DFT results

Within r2SCAN meta-GGA, C₂InY₃ in Pmmn, No. 59 is found to have a formation enthalpy of -0.44 eV/atom.
Within r2SCAN meta-GGA, Ba₂CoN₂Na in P4₂/mnm, No. 136 is found to have a formation enthalpy of -0.46 eV/atom.